Computed values

Compound	Symmetry	System	Method	Result
ScRu2Co	No. 123	-	HSE06 hybrid DFT	density of electronic states g(E) within roughly 0.2 eV on either side of the Fermi level 0.639 states/eV per atom; near-EF spin polarization -2.58 %; highest spin magnetic moment among all atomic sites 1.965 μ_B
MnTe2	Cmce	-0.8% biaxial strain in the (001) plane	HSE06 hybrid DFT	magnetic moment per atom 1.05 μ_B/atom